Computed values

Q: What does PBE give for a (111) film of CaSr3 (about 14 Å thick) (remark: doubtful)?
A: The density of states within about 0.2 eV of the Fermi level is 1.256 states/eV per atom.